Computed values

CoPtNi2Si5 (space group P3m1) by hybrid DFT (HSE06) -> near-Fermi-level density of states (DOS, window half-width ≈ 0.2 eV) 0.279 states/eV per atom
Zr (space group Fm-3m), (110) surface, 11.0 Å film by HISS -> near-Fermi-level density of states (DOS, window half-width ≈ 0.2 eV) 0.958 states/eV per atom
MgIr4 (space group I4/m, no. 87), (110) surface plane, 8.6 Å thick film by HSEsol -> near-Fermi-level density of states (DOS, window half-width ≈ 0.2 eV) 0.513 states/eV per atom
CoGe2 (space group C2/m, no. 12) by DFT-PBEsol -> near-Fermi-level density of states (DOS, window half-width ≈ 0.2 eV) 0.464 states/eV per atom
Ag2Al (space group P4/nmm), (110) surface, 8.1 Å film by DFT (r2SCAN) (remark: doubtful) -> near-Fermi-level density of states (DOS, window half-width ≈ 0.2 eV) 0.331 states/eV per atom
Sr2PdCuAs4, (110) thin film, ~8 Å thick, indexed on the ordered crystal's axes, outermost Pd replaced by Pt by DFT-PBEsol -> near-Fermi-level density of states (DOS, window half-width ≈ 0.2 eV) 0.452 states/eV per atom
CaYPt2 (space group P4/mmm, no. 123), (110) surface plane, 4.9 Å thick film by MS-PBEl -> near-Fermi-level density of states (DOS, window half-width ≈ 0.2 eV) 0.502 states/eV per atom
Mg5Zn (space group P4/mmm, no. 123) by hybrid DFT (HSE06) -> near-Fermi-level density of states (DOS, window half-width ≈ 0.2 eV) 0.393 states/eV per atom
Co2Ge3 (space group C2/c, no. 15), (010) surface plane, 7.4 Å thick film by r²SCAN+rVV10 -> near-Fermi-level density of states (DOS, window half-width ≈ 0.2 eV) 0.417 states/eV per atom
CrNi2 (space group I4/mmm, no. 139), (001) surface plane, 10.7 Å thick film by BLYP -> near-Fermi-level density of states (DOS, window half-width ≈ 0.2 eV) 1.259 states/eV per atom
Ag5Cu3 (space group R3m), (11-20) surface, 4.2 Å film by DFT (r2SCAN) -> near-Fermi-level density of states (DOS, window half-width ≈ 0.2 eV) 0.297 states/eV per atom
Ag2MoBr6 (space group R-3, no. 148), free-standing 2D crystal, 1 ML by r²SCAN+rVV10 -> near-Fermi-level density of states (DOS, window half-width ≈ 0.2 eV) 0.689 states/eV per atom, spin polarisation in the vicinity of the Fermi level 93.03 %, maximum spin magnetic moment on a single atom 1.970 μB
BaPtNiAl5 (space group Imm2, no. 44) by DFT (r2SCAN) -> near-Fermi-level density of states (DOS, window half-width ≈ 0.2 eV) 0.298 states/eV per atom
Pt5Ni, (010) thin film, ≈12 Å thick, Pt → Pd substitution at the outermost Pt sites by vdW-DF2 -> near-Fermi-level density of states (DOS, window half-width ≈ 0.2 eV) 1.689 states/eV per atom, spin polarisation in the vicinity of the Fermi level -28.93 %, maximum spin magnetic moment on a single atom 0.698 μB
TiPd2Au4 (space group C2/m), (100) surface, 4.5 Å film by BLYP -> near-Fermi-level density of states (DOS, window half-width ≈ 0.2 eV) 0.661 states/eV per atom
BaNiSn (space group P213, no. 198), (001) surface plane, 10.3 Å thick film by hybrid DFT (HSE06) -> near-Fermi-level density of states (DOS, window half-width ≈ 0.2 eV) 0.348 states/eV per atom
ZrNiGe (space group P4/nmm, no. 129), (001) surface plane, 12.8 Å thick film by HSEsol -> near-Fermi-level density of states (DOS, window half-width ≈ 0.2 eV) 0.215 states/eV per atom
YAgSn (space group P63mc, no. 186), (10-10) surface plane, 4.0 Å thick film by DFT (r2SCAN) -> near-Fermi-level density of states (DOS, window half-width ≈ 0.2 eV) 0.785 states/eV per atom
CaPdAgSi2 (space group I-4m2), (100) surface, 8.4 Å film by HSEsol (remark: doubtful) -> near-Fermi-level density of states (DOS, window half-width ≈ 0.2 eV) 0.371 states/eV per atom
CaMgGa2Al, (100) thin film, ≈11 Å thick, Al → In substitution at the outermost Al sites by DFT (r2SCAN) -> near-Fermi-level density of states (DOS, window half-width ≈ 0.2 eV) 0.377 states/eV per atom
Os2B3 (space group P63/mmc, no. 194), (10-10) surface plane, 7.6 Å thick film by DFT-PBEsol -> near-Fermi-level density of states (DOS, window half-width ≈ 0.2 eV) 0.320 states/eV per atom
BaCaAu2 (space group Fm-3m), (110) surface, 8.0 Å film by MS0 (remark: doubtful) -> near-Fermi-level density of states (DOS, window half-width ≈ 0.2 eV) 0.748 states/eV per atom
CoPtNi5 (space group R3m, no. 160), (11-20) surface plane, 6.4 Å thick film by DFT (LDA) -> near-Fermi-level density of states (DOS, window half-width ≈ 0.2 eV) 1.685 states/eV per atom, spin polarisation in the vicinity of the Fermi level -69.18 %, maximum spin magnetic moment on a single atom 1.861 μB
BaAu2SnSb (space group I-4m2, no. 119), (100) surface plane, 9.4 Å thick film by DFT-PBEsol -> near-Fermi-level density of states (DOS, window half-width ≈ 0.2 eV) 0.529 states/eV per atom